DFT results

- Rh$_{5}$AgIn$_{4}$ in P4/m: r2SCAN, with independent particles imaginary refractive index k of the film at 193 nm 1.56, Re(ñ) of the film at 193 nm 2.28, thickness for OD 3 at 193 nm 67 nm
- Bi$_{2}$SF$_{4}$ in R-3m: r2SCAN with the gap of HSE06, with independent particles imaginary refractive index k of the film at 193 nm 2.01, Re(ñ) of the film at 193 nm 1.22
- RuB$_{3}$ in P-6m2: r2SCAN, with independent particles imaginary refractive index k of the film at 193 nm 1.42, Re(ñ) of the film at 193 nm 1.95, thickness for OD 3 at 193 nm 74 nm
- Ni$_{4}$Nb$_{2}$O$_{9}$ in P3c1: r2SCAN+U with the gap of HSE06, with independent particles imaginary refractive index k of the film at 193 nm 1.12, Re(ñ) of the film at 193 nm 2.27
- Y$_{2}$IrAlH$_{12}$ in I-42d: r2SCAN with the gap of HSE06, with independent particles imaginary refractive index k of the film at 193 nm 1.55, Re(ñ) of the film at 193 nm 2.26
- TaCuSi in Pnma: r2SCAN, with independent particles imaginary refractive index k of the film at 193 nm 2.47, Re(ñ) of the film at 193 nm 2.32, thickness for OD 3 at 193 nm 42 nm
- CaDyNi$_{3}$P$_{3}$O in P4/nmm: r2SCAN, with independent particles imaginary refractive index k of the film at 193 nm 1.22, Re(ñ) of the film at 193 nm 2.09
- Ag$_{6}$SnBi in Pmm2: r2SCAN, with independent particles imaginary refractive index k of the film at 193 nm 1.44, Re(ñ) of the film at 193 nm 0.98
- Ba2La2HfTi3O10N2 in P1: r2SCAN with the gap of HSE06, with independent particles imaginary refractive index k of the film at 193 nm 1.05, Re(ñ) of the film at 193 nm 2.37
- GaAlSe2Br2 in Pm: r2SCAN with the gap of HSE06, with independent particles imaginary refractive index k of the film at 193 nm 1.28, Re(ñ) of the film at 193 nm 2.69
- CuAl2-type Ta2Ni in I4/mcm: r2SCAN, with independent particles imaginary refractive index k of the film at 193 nm 2.45, Re(ñ) of the film at 193 nm 1.68, thickness for OD 3 at 193 nm 44 nm
- Cu$_{5}$ZnTi$_{4}$Ta$_{4}$O$_{24}$ in P222: r2SCAN+U with the gap of HSE06, with independent particles imaginary refractive index k of the film at 193 nm 1.15, Re(ñ) of the film at 193 nm 2.20
- Pt2SeS in P-4m2: r2SCAN with the gap of HSE06, with independent particles imaginary refractive index k of the film at 193 nm 1.54, Re(ñ) of the film at 193 nm 2.34
- NiAs-type PtBi: r2SCAN, with independent particles imaginary refractive index k of the film at 193 nm 1.96, Re(ñ) of the film at 193 nm 1.20, thickness for OD 3 at 193 nm 57 nm
- KBa$_{11}$Ru$_{3}$OsH$_{24}$O$_{3}$F in Pm: r2SCAN with the gap of HSE06, with independent particles imaginary refractive index k of the film at 193 nm 1.20, Re(ñ) of the film at 193 nm 2.20
- Sr$_{6}$YGa(BO$_{3}$)$_{6}$ in R-3: r2SCAN with the gap of HSE06, with independent particles imaginary refractive index k of the film at 193 nm 0.00, Re(ñ) of the film at 193 nm 1.96